{"compound": "MgIn6Sn2", "space_group": "P-3m1", "method": "r2SCAN", "remark": "doubtful: it includes the strain energy of another functional's geometry", "heat of formation [eV per atom]": 0.05}
{"compound": "Co3Ni", "space_group": "R-3m", "method": "vdW-DF-C09", "remark": "doubtful: it includes the strain energy of another functional's geometry", "heat of formation [eV per atom]": 0.01}
{"compound": "NbFeGe", "space_group": "Pnma", "method": "r2SCAN", "heat of formation [eV per atom]": -0.22}
{"compound": "ordered AlP0.5Sb0.5", "space_group": "I-42d", "method": "PET-OMat-S (machine-learned potential)", "heat of formation [eV per atom]": -0.36}
{"compound": "Ta2MoWS8", "space_group": "Pmm2", "method": "rVV10", "heat of formation [eV per atom]": -1.03}
{"compound": "Li2MgNi3H9", "space_group": "P-3m1", "method": "mBEEF", "remark": "doubtful: it includes the strain energy of another functional's geometry", "heat of formation [eV per atom]": -0.21}
{"compound": "Ga2SiTe", "space_group": "I-42d", "method": "vdW-DF-C09", "heat of formation [eV per atom]": -0.12}
{"compound": "HfFe4Ni", "space_group": "F-43m", "method": "PBEsol", "heat of formation [eV per atom]": -0.14}